Simulation summary

Si(110) slab with H atoms on the remaining surface sites, cell's unreacted Si-H bonds (7, held in place) around the step Cl* + H* → HCl(g) (at two bonded surface atoms (Ge-Cl and Ge-H)), 1.3 nm² cell by PBEsol Born charges (remark: not checked against measurements; the product may have lower forms; rough, from few k-points) → total integrated IR intensity of their stretching bands after the step (out-of-plane polarization) 49 km/mol